DFT results

According to r2SCAN, the (100) surface plane of GaCa$_2$GeN (No. 11) has a surface energy of 0.71 J/m². According to r2SCAN, the (001) surface plane of FeMnB$_2$ (No. 38) has a surface energy of 2.55 J/m². According to r2SCAN, the (110) surface of LiMnH3 (Pmmn) has a surface energy of 0.56 J/m². At the r2SCAN+rVV10 level, the (101) surface plane of Al$_2$CaO$_4$ (No. 11) shows a surface energy of 1.39 J/m². At the r2SCAN level, the (211) surface plane of AlCoDy$_4$ (No. 216) shows a surface energy of 1.27 J/m². At the r2SCAN level, the (11$\bar{2}$0) surface plane of InIrEr (No. 189) shows a surface energy of 1.39 J/m². At the r2SCAN level, the (001) surface of KLiS (P4/nmm) shows a surface energy of 0.19 J/m². At the r2SCAN level, the (110) surface plane of GaCuMn (No. 74) shows a surface energy of 1.47 J/m².